1. CCC adsorbed on Mo(110): rev-vdW-DF2 nearest surface Mo distance from adsorbate C 2.08 angstrom, intramolecular C–C bond length of the adsorbed species 1.40 angstrom